Task: estimate the HSE06 result for migration of the H interstitial in WS2 (bulk 2H, charge state -1) (remark: r2SCAN's barrier changed by -0.10 eV from the smaller supercell to the larger, so it may not be converged in the cell's size; this method missed its lab check).
Answer: energy barrier for diffusion within the (0 0 1) plane 0.50 eV

Task: estimate the r²SCAN with HSE06 band edges result for interstitial Be in ordered BeTe0.6Se0.4 (#119) (remark: further charges may be stable).
Answer: number of singly occupied orbitals in the +2 charge state 0.00, number of singly occupied orbitals in the +1 charge state 1 and number of singly occupied orbitals in the 0 charge state 0.00

Task: estimate the r²SCAN+rVV10 result for a (110)-oriented Cu3TaTe4 surface (#215) (outermost layer a half-occupied layer of Cu2Te2, subsurface CuTaTe2).
Answer: outward relaxation of surface Cu atoms relative to the slab center -0.37 Å and outward relaxation of surface Te atoms relative to the slab center 0.02 Å

Q: What does r2SCAN give for a defect pair of substitutional Be on the In site and substitutional Cd on the In site in ZB InP?
A: The pairing energy for Be_In[-1] + Cd_In[-1] → (Be_In-Cd_In)[-2] (positive if bound) is -0.27 eV.